When an interstitial K atom (K_i) in 3C-SiC is calculated with DD-RSH-CAM (remark: a lower state may be missing; this method missed its lab check), the most positive stable charge state is 1 e and the lower end of the stable charge-state range is 0.00 e. When substitutional Cr on the W site (CrW) in 2H-WS2 is calculated with DD-RSH-CAM (remark: this method missed its lab check), the most positive stable charge state is 0.00 e. We ran r²SCAN with HSE06 band edges on an interstitial Mg atom (Mg_i) in wurtzite InN (remark: a further charge may be stable; a lower state may be missing; this method missed its lab check) and found that its most positive stable charge state is 2 e and its lower end of the stable charge-state range is 0.00 e. When substitutional Ge on the Ga site (GeGa) in β-Ga2O3 (4i Wyckoff site, 4 O neighbours, mean distance 1.85 Å) is calculated with DD-RSH-CAM (remark: this method missed its lab check), the most positive stable charge state is 1 e and the lower end of the stable charge-state range is 0.00 e.